Simulation summary

Q: What does VASP (r²SCAN) with the Fermi model give for diffused junction in Ge (N_Ga = 1×10²⁰ cm⁻³ in a 30 nm starting layer, substrate N_P = 1×10¹⁷ cm⁻³, T_anneal = 680 °C, t_anneal = 55 s)?
A: The electrically active impurity concentration at the surface is 10.0 10¹⁹ cm⁻³.

Q: What does DFT-r2SCAN give for Pt6Tl4P (space group P-6m2)?
A: The theoretical density is 14.89 g/cm3, the cohesive energy per atom is 4.38 eV/atom and the total density of states (TDOS) at EF is 0.221 per eV per atom.

Q: What does DFT-r2SCAN give for Ca2AlTaO6 (space group P21/c)?
A: The self-trapped hole (STH) binding energy is 0.60 eV and the self-trapped hole level depth is 1.72 eV.

Task: estimate the VASP (PBEsol) result for WSe2 containing 10^20.6 Ta atoms/cm³, grown at 950 °C and anion richness 0.3 (0 = anion-poor, 1 = anion-rich) (remark: in holes, at the solubility limit).
Answer: log₁₀(doping limit/cm⁻³) 21.13

Q: What does DFT-r2SCAN give for CsScO2 (space group R-3m)?
A: The formation energy per atom is -2.80 eV/atom.

Q: What does DFT-r2SCAN give for H_i in La2Ni2In (space group Cmmm)?
A: The H–host binding energy for a single guest atom is 0.49 eV, the volume change on inserting one H atom is 2.7 Å³ and the difference in total cell magnetic moment (with minus without one interstitial H atom) is 0.00 μ_B.

Q: What does B3LYP-D3(BJ) saddle energies with OrbMol vibrations in transition-state theory give for BMe(OCH2CF3)(NMe2) at 375 °C?
A: The decimal logarithm of the selectivity in favour of oxide is 3.51.

Task: estimate the r²SCAN+rVV10 result for Li2GeMoO6 (space group R3).
Answer: theoretical VBM–CBM gap 2.74 eV

Task: estimate the DFT-r2SCAN result for BaSiP2 (space group I-42d).
Answer: magnetic moment per atom 0.00 Bohr magnetons per atom

Task: estimate the RPBE result for Y2Ru2Al (1 1 0) (space group Immm) (remark: on (110), nearest to Al and Ru).
Answer: dissociative adsorption barrier of gas-phase N2 (RPBE) 0.17 eV, dissociation barrier of adsorbed N2 (RPBE) 1.25 eV, ETS for N2 dissociation in RPBE 0.17 eV and dissociative chemisorption energy of N2 with fragments on neighbouring sites at the RPBE level -1.52 eV

Task: estimate the DFT-r2SCAN result for BaRh2P2 (0 0 1) (space group I4/mmm) (alt. termination).
Answer: surface formation energy 0.86 J/m^2

Q: What does DFT-HSE06 give for Zn3(PO4)2 (space group P-1)?
A: The theoretical VBM–CBM gap is 5.27 eV.

Q: What does r²SCAN+rVV10 give for the (110) surface of Sr3Ir4Sn4 (space group I-43m)?
A: The surface formation energy is 1.31 J/m^2.

Q: What does r²SCAN+rVV10 give for Sc2O2Se (space group I4/mmm)?
A: The theoretical density is 4.57 g/cm3 and the cohesive energy per atom is 6.58 eV/atom.

Q: What does DFT-HSE06 give for K3Cu3Se2S (space group Pmmn)?
A: The theoretical VBM–CBM gap is 1.67 eV.

Q: What does DFT-r2SCAN give for NiV2S4 (space group C2/m)?
A: The site magnetic moment (max.) is 1.57 μ_B, the net magnetization is 0.21 T, the abs(P(EF)) is 100 % and the magnetic energy difference ΔE = E_other − EFM (lowest-energy other order) is -61 meV per magnetic atom.

Q: What does HSE (33% exact exchange) with charged-cell correction give for SnS with 50% SnSe, doped with 10^17.5 cm⁻³ K, grown at 470 °C with anion share 0.9?
A: The acceptor binding energy is 0.00328 eV.

Q: What does DFT-r2SCAN give for Ir6Sn4GeB2 (space group Amm2)?
A: The formation energy per atom is -0.29 eV/atom.

Task: estimate the DFT-PBE result for Pt2In3 (01-11) (space group P-3m1).
Answer: surface formation energy 0.70 J/m^2

Q: What does DFT-r2SCAN give for CrB-type ThRh (0 1 0)?
A: The electron work function is 3.89 eV.

Task: estimate the r²SCAN+rVV10 result for Ta5Si3As (1 0 0) (space group P-1).
Answer: electron work function 4.64 eV

Task: estimate the r²SCAN+U ΔSCF, scaled to measurement result for monticellite (CaMgSiO4) (space group Pnma) (site: Mg).
Answer: estimated energy of the first 4f–5d absorption band of Eu²⁺ 2.05 eV

Q: What does DFT-r2SCAN give for the (001) surface of KNi2As2 (space group C2/m) (no spin)?
A: The surface formation energy is 0.38 J/m^2.

Q: What does DFT-r2SCAN give for SiO2: α-quartz with 1 O and 1 H added, in charge state +1, structure 42fbfe?
A: The relative energy (starting structure = 0) is -0.12 eV.